Simulation summary

formula	symmetry	functional	computed band gap [eV]
GeSi5	Imm2	GLLB-SC	1.0